crystal	space group	system	functional	result
B2 CoGa	Pm-3m	Be substituting for Co, 1 in 16	PBEsol	a 2.842 Å; ⟨d⟩ from the doped site to its 8 NNs 2.471 Å; ΔV_atom/V_atom 0.197 %
Sc3NiAl3Si2	P-62m	-	r2SCAN	a 6.565 Å; lattice constant c 3.960 Å; density 3.715 g cm⁻³; ⟨d_NN⟩ 2.585 Å; smallest interatomic separation 2.518 Å
fluorite-type PtIn2	-	Ta replacing In, x_Ta = 3.12%	r2SCAN	a 6.397 Å; ⟨d⟩ from the doped site to its 4 NNs 2.603 Å; ΔV_atom/V_atom -0.315 %
CuH	P63mc	Pt replacing Cu, substitution level 1/18	PBEsol	a 2.857 Å; lattice constant c 4.471 Å; ⟨d⟩ from the doped site to its 4 NNs 1.795 Å; ΔV_atom/V_atom 1.392 %
Ti2Sn	P63/mmc	Li substituting for Sn, 1 in 12	r2SCAN	a 4.710 Å; lattice constant c 5.631 Å; ⟨d⟩ from the doped site to its 11 NNs 2.892 Å; ΔV_atom/V_atom -0.622 %
Ba2SrTaO6	P21/c	K replacing Sr, substitution level 1/4	r2SCAN	a 6.160 Å; unit-cell parameter b 6.186 Å; lattice constant c 10.61 Å; ⟨d⟩ from the doped site to its 6 NNs 2.561 Å; ΔV_atom/V_atom 1.011 %
Ba3TaSn2O9	P4/mmm	-	r2SCAN	a 4.150 Å; lattice constant c 12.51 Å
LaScIn	P4/nmm	Zn replacing In, substitution level 1/8	r2SCAN	a 4.827 Å; lattice constant c 7.644 Å; ⟨d⟩ from the doped site to its 9 NNs 3.175 Å; ΔV_atom/V_atom -1.509 %
BaHfAs2O8	C2/m	N replacing O (site 2 of 3), substitution level 1/24	r2SCAN	a 8.681 Å; unit-cell parameter b 5.571 Å; lattice constant c 7.956 Å; average distance from the impurity site to its closest neighbour 1.768 Å; ΔV_atom/V_atom 1.078 %
YbZnPb	P63mc	-	r2SCAN	a 4.710 Å; lattice constant c 7.517 Å; density 10.25 g cm⁻³; ⟨d_NN⟩ 2.889 Å; smallest interatomic separation 2.806 Å
Pt2Si	P31m	Sc replacing Pt (11-fold site), substitution level 1/18	PBEsol	a 6.469 Å; lattice constant c 3.633 Å; ⟨d⟩ from the doped site to its 11 NNs 2.873 Å; ΔV_atom/V_atom 1.185 %
AgCu7	Cmmm	Au replacing Ag, substitution level 1/4	r2SCAN	a 5.204 Å; unit-cell parameter b 10.39 Å; lattice constant c 3.615 Å; ⟨d⟩ from the doped site to its 12 NNs 2.626 Å; ΔV_atom/V_atom 0.147 %